Simulation summary

With transition-state theory on rev-vdW-DF2//r²SCAN+rVV10, we obtain for the reaction RuCp2 → Ru(C5H5)* + C5H5* (RuCp2 = bis(cyclopentadienyl)ruthenium) on amorphous HfO₂ with no terminating surface groups (1.19 nm² periodic slab, gas held at 10 Pa) (remark: this method missed its lab check on sticking probabilities; an approximate top, which may be no true saddle; one patch of a glass that a learned potential made; the product can fall back, so it assumes a further step that takes 1 s) a log10 of the net turnover frequency in s⁻¹ at 150 °C, neglecting competing reactions of -11.3, a log10 of the net turnover frequency in s⁻¹ at 250 °C, neglecting competing reactions of -9.9, a log10 of the net turnover frequency in s⁻¹ at 350 °C, neglecting competing reactions of -10.3 and a log10 of the net turnover frequency in s⁻¹ at 450 °C, neglecting competing reactions of -10.7.
Calculations on the reaction O-H* + Mo(MeCp)(CO)2(NO) → O-Mo(CO)2(NO)* + MeCpH (Mo(MeCp)(CO)2(NO) = dicarbonyl(methylcyclopentadienyl)(nitrosyl)molybdenum) at a full inhibitor layer of bis(dimethylamino)dimethylsilane (bound by SiMe2(NMe2)2 + H* → SiC4H12N* + C2H7N; 2.1 per nm²) on amorphous SiO2 with 4.1 OH per nm² (1.45 nm² cell, gas at 10 Pa) with transition-state theory on optB88-vdW//r²SCAN+rVV10 (remark: not checked against measurements; from a constrained structure, not a true saddle; one patch of a glass that a learned potential made; the slab has a lower form; with estimated vibrations) yield a log10 of the net turnover frequency in s⁻¹ at 150 °C, neglecting competing reactions of -11.5, a log10 of the net turnover frequency in s⁻¹ at 250 °C, neglecting competing reactions of -9.5 and a log10 of the net turnover frequency in s⁻¹ at 350 °C, neglecting competing reactions of -8.2.
Calculations on the reaction [C2H5S2]* + Ru(tmm)(CO)3 → [C2H5S2]Ru(tmm)(CO)2* + CO (Ru(tmm)(CO)3 = tricarbonyl(trimethylenemethane)ruthenium) at a full inhibitor layer of 1,2-ethanedithiol (bound by ethanedithiol → C2H5S2* + ½ H2; 3.4 per nm²) on bare TiN(100) (1.78 nm² cell, gas at 10 Pa) with transition-state theory on r²SCAN+rVV10 (remark: not checked against measurements; an unconfirmed saddle; its electronic state is in doubt; the reference layer relaxed to a lower form; with estimated vibrations) yield a log10 of the net turnover frequency in s⁻¹ at 150 °C, neglecting competing reactions of -16.4, a log10 of the net turnover frequency in s⁻¹ at 250 °C, neglecting competing reactions of -13.7 and a log10 of the net turnover frequency in s⁻¹ at 350 °C, neglecting competing reactions of -11.9.
Calculations on the reaction Ru(chd)(CO)3 → Ru(chd)(CO)2* + CO* (Ru(chd)(CO)3 = tricarbonyl(1,3-cyclohexadiene)ruthenium) at a full inhibitor layer of 3-hexyne (bound by hexyne → C6H9* + ½ H2; 2.7 per nm²) on clean Cu(111) (1.48 nm² periodic slab, gas held at 10 Pa) with transition-state theory on r²SCAN+rVV10 (remark: not checked against measurements; the product can fall back, so it assumes a further step that takes 1 s; with estimated vibrations) yield a log10 of the net turnover frequency in s⁻¹ at 150 °C, neglecting competing reactions of -15.3, a log10 of the net turnover frequency in s⁻¹ at 250 °C, neglecting competing reactions of -15.0 and a log10 of the net turnover frequency in s⁻¹ at 350 °C, neglecting competing reactions of -14.9.